First-principles data

Ge<sub>4</sub>Se<sub>9</sub> (Pca2<sub>1</sub>, #29), substitutional Ga on the Ge site
functional: the study of a defect (r2SCAN+rVV10, against HSE06's band edges)
defect's formation energy in mid-gap, under the growth that favours it: 0.33 eV

Ag<sub>2</sub>GeS<sub>2</sub>Se (Cmc2<sub>1</sub>, #36), substitutional Nb on the Ag site
functional: the study of a defect (r2SCAN, against HSE06's band edges)
defect's formation energy in mid-gap, under the growth that favours it: 2.66 eV

InP, N interstitial
functional: the study of a defect (r2SCAN, against HSE06's band edges)
defect's formation energy in mid-gap, under the growth that favours it: 3.54 eV
interstitial's formation energy in mid-gap, from its element: 2.51 eV

Cu<sub>2</sub>GaInSe<sub>2</sub>Te<sub>2</sub> (C2, #5), H interstitial
functional: the study of a defect (r2SCAN+rVV10, against HSE06's band edges)
defect's formation energy in mid-gap, under the growth that favours it: 1.72 eV

Ga<sub>4</sub>GeSb<sub>2</sub>Se (I-42m, #121), Ag interstitial
functional: the study of a defect (r2SCAN, against HSE06's band edges)
defect's formation energy in mid-gap, under the growth that favours it: 1.31 eV
interstitial's formation energy in mid-gap, from its element: 1.31 eV

ordered Cd<sub>0.5</sub>Zn<sub>0.5</sub>S (P-4m2, #115), substitutional Pb on the Cd site
functional: the study of a defect (r2SCAN, against HSE06's band edges)
defect's formation energy in mid-gap, under the growth that favours it: 1.06 eV

Sr4Ti3O10 (I4/mmm), interstitial Au
functional: the study of a defect (r2SCAN, against HSE06's band edges)
defect's formation energy in mid-gap, under the growth that favours it: 4.14 eV
interstitial's formation energy in mid-gap, from its element: 4.14 eV

HfO<sub>4</sub>Zn<sub>2</sub> (C2/m, #12), Cu interstitial
functional: the study of a defect (r2SCAN, against HSE06's band edges)
defect's formation energy in mid-gap, under the growth that favours it: 0.95 eV
mid-gap cost of interstitial Cu from its element: 0.95 eV

Ga2BiP (I-42d), Ge on P's site
functional: the study of a defect (r2SCAN, against HSE06's band edges)
defect's formation energy in mid-gap, under the growth that favours it: 0.11 eV

zinc-blende Ge<sub>0.5</sub>Si<sub>0.5</sub>, substitutional Fe on the Si site
functional: the study of a defect (r2SCAN, against HSE06's band edges)
defect's formation energy in mid-gap, under the growth that favours it: 2.91 eV

α-PtO2 (P-3m1), C on O's site
functional: the study of a defect (r2SCAN+rVV10, against HSE06's band edges)
defect's formation energy in mid-gap, under the growth that favours it: 5.79 eV

rock-salt MgS (Fm-3m, #225), substitutional Cu on the Mg site
functional: the study of a defect (r2SCAN, against HSE06's band edges)
defect's formation energy in mid-gap, under the growth that favours it: 0.67 eV